BiCrMoNaO8 (I-4)
functional: DFT (r2SCAN)
volume: 12.9 Å³ per atom